First-principles data

single gas-phase pair of neutral Cr and Sb atoms, lowest electronic state found, relative to the separated-atom limit / scalar-relativistic CCSD(T) (remark: not checked against measurements) / two-body interaction energy at 1.6 Å separation: 13.12 eV / two-body interaction energy at 1.8 Å separation: 4.597 eV / two-body interaction energy at 2 Å separation: 0.730 eV / two-body interaction energy at 2.2 Å separation: -0.870 eV / two-body interaction energy at 2.4 Å separation: -1.415 eV
single gas-phase pair of neutral S and Sb atoms, lowest electronic state found, relative to the separated-atom limit / scalar-relativistic ωB97M-V (remark: not checked against measurements) / two-body interaction energy at 2 Å separation: -2.870 eV / two-body interaction energy at 2.2 Å separation: -3.498 eV
single gas-phase pair of neutral Nb and Sn atoms, lowest electronic state found, relative to the separated-atom limit / scalar-relativistic r2SCAN (remark: not checked against measurements) / two-body interaction energy at 0.35 Å separation: 8166.7 eV / two-body interaction energy at 0.4 Å separation: 5602.9 eV / two-body interaction energy at 0.45 Å separation: 3995.8 eV / two-body interaction energy at 0.5 Å separation: 2956.0 eV / two-body interaction energy at 0.6 Å separation: 1705.7 eV / two-body interaction energy at 0.7 Å separation: 1003.1 eV
single gas-phase pair of neutral Ar and Bi atoms, lowest electronic state found, relative to the separated-atom limit / scalar-relativistic LDA (remark: not checked against measurements; lacks spin-orbit coupling, which matters here) / two-body interaction energy at 1.6 Å separation: 19.96 eV / two-body interaction energy at 1.8 Å separation: 9.478 eV / two-body interaction energy at 2 Å separation: 4.578 eV / two-body interaction energy at 2.2 Å separation: 2.346 eV / two-body interaction energy at 2.4 Å separation: 1.393 eV / two-body interaction energy at 2.6 Å separation: 0.886 eV
an isolated pair of neutral He and Ti atoms, lowest electronic state found, relative to the separate atoms / scalar-relativistic LDA (remark: not checked against measurements) / two-body interaction energy at 0.05 Å separation: 8930.8 eV / two-body interaction energy at 0.07 Å separation: 5682.0 eV / two-body interaction energy at 0.1 Å separation: 3379.3 eV / two-body interaction energy at 0.125 Å separation: 2390.5 eV / two-body interaction energy at 0.15 Å separation: 1781.3 eV / two-body interaction energy at 0.2 Å separation: 1090.3 eV
an isolated pair of neutral H and Zr atoms, lowest electronic state found, relative to the separate atoms / scalar-relativistic CCSD(T) (remark: not checked against measurements) / two-body interaction energy at 0.05 Å separation: 7664.0 eV / two-body interaction energy at 0.07 Å separation: 4800.8 eV / two-body interaction energy at 0.1 Å separation: 2816.3 eV / two-body interaction energy at 0.125 Å separation: 1959.0 eV / two-body interaction energy at 0.15 Å separation: 1423.2 eV / two-body interaction energy at 0.2 Å separation: 825.3 eV
an isolated pair of neutral Ba and Tl atoms, lowest electronic state found, relative to the separate atoms / scalar-relativistic PBE0 (remark: not checked against measurements) / two-body interaction energy at 0.4 Å separation: 9415.0 eV / two-body interaction energy at 0.45 Å separation: 6617.7 eV / two-body interaction energy at 0.5 Å separation: 4809.8 eV / two-body interaction energy at 0.6 Å separation: 2676.1 eV / two-body interaction energy at 0.7 Å separation: 1555.3 eV / two-body interaction energy at 0.8 Å separation: 952.2 eV
single gas-phase pair of neutral Al and Pd atoms, lowest electronic state found, relative to the separated-atom limit / scalar-relativistic ωB97M-V (remark: not checked against measurements) / two-body interaction energy at 1.1 Å separation: 59.89 eV / two-body interaction energy at 1.2 Å separation: 36.47 eV / two-body interaction energy at 1.3 Å separation: 21.94 eV / two-body interaction energy at 1.4 Å separation: 12.82 eV / two-body interaction energy at 1.5 Å separation: 7.020 eV / two-body interaction energy at 1.6 Å separation: 3.295 eV
single gas-phase pair of neutral Li and Ir atoms, lowest electronic state found, relative to the separated-atom limit / scalar-relativistic Hartree-Fock (remark: not checked against measurements; lacks spin-orbit coupling, which matters here) / two-body interaction energy at 0.7 Å separation: 123.9 eV / two-body interaction energy at 0.8 Å separation: 75.05 eV / two-body interaction energy at 0.9 Å separation: 46.15 eV / two-body interaction energy at 1 Å separation: 28.95 eV / two-body interaction energy at 1.1 Å separation: 18.80 eV / two-body interaction energy at 1.2 Å separation: 12.43 eV
single gas-phase pair of neutral I and Pt atoms, lowest electronic state found, relative to the separated-atom limit / scalar-relativistic CCSD(T) (remark: not checked against measurements) / two-body interaction energy at 0.45 Å separation: 6144.3 eV / two-body interaction energy at 0.5 Å separation: 4441.8 eV / two-body interaction energy at 0.7 Å separation: 1441.6 eV / two-body interaction energy at 0.8 Å separation: 861.3 eV / two-body interaction energy at 0.9 Å separation: 535.3 eV / two-body interaction energy at 1 Å separation: 340.3 eV
single gas-phase pair of neutral Ti and Os atoms, lowest electronic state found, relative to the separated-atom limit / scalar-relativistic MP2 (remark: not checked against measurements) / two-body interaction energy at 0.4 Å separation: 4277.0 eV / two-body interaction energy at 0.45 Å separation: 2989.8 eV / two-body interaction energy at 0.5 Å separation: 2146.1 eV / two-body interaction energy at 0.6 Å separation: 1174.2 eV / two-body interaction energy at 0.7 Å separation: 660.0 eV / two-body interaction energy at 0.8 Å separation: 372.2 eV
single gas-phase pair of neutral Mn and Kr atoms, lowest electronic state found, relative to the separated-atom limit / scalar-relativistic CCSD(T) (remark: not checked against measurements) / two-body interaction energy at 1.4 Å separation: 24.69 eV / two-body interaction energy at 1.6 Å separation: 12.18 eV / two-body interaction energy at 1.8 Å separation: 6.149 eV / two-body interaction energy at 2 Å separation: 3.294 eV / two-body interaction energy at 2.2 Å separation: 1.892 eV / two-body interaction energy at 2.4 Å separation: 1.155 eV